BaSbO₃ in P1̄
functional: DFT-r2SCAN
formation energy: -2.21 eV/atom

In₂O₂(CO₃) in Cmcm
functional: a calculation of effective masses (r²SCAN on HSE06's structure, without spin-orbit coupling)
distance from the holes' edge to the other spin's: 0.00 eV

magnesium palladium fluoride MgPdF₄ in I4/mcm
functional: DFT-HSE06
computed least direct gap: 3.22 eV

Gd₂SbO₄Br in P4/mmm
functional: r²SCAN+rVV10
quadrupole coupling of ¹²¹Sb: 0.76 mm/s

tantalum nickel silicide Ta₄NiSi in P4/mcc
functional: DFT-r2SCAN
spin polarisation of the current, negative for the minority spin: 0.0 %
lowest plasma frequency of any direction: 2.07 eV
highest plasma frequency of any direction: 3.16 eV
resistivity times mean free path: 20.6 10⁻¹⁶ Ω m²
resistivity times mean free path, along the best axis: 14.1 10⁻¹⁶ Ω m²
resistivity times mean free path, along the worst axis: 26.8 10⁻¹⁶ Ω m²

Mg-Au-Al compound MgAu₂Al₂ in P3̄m1
functional: DFT-r2SCAN
net magnetic moment: 0.00 μB/atom

BaHgBO₃ in C2/m
functional: r²SCAN+rVV10
remark: without LO-TO splitting
highest zone-center phonon frequency: 1241 cm-1

NaNiF3 in Pm-3m
functional: r²SCAN+U
density: 3.77 g/cm³
energy above competing phases: 69 meV/atom